Calculated properties

BaSrZnS3 in Pnma
functional: r2SCAN+rVV10
ΔEf: -1.96 eV atom⁻¹

Hg3BaSb in I4mm
functional: r2SCAN+rVV10
ΔEf: -0.53 eV atom⁻¹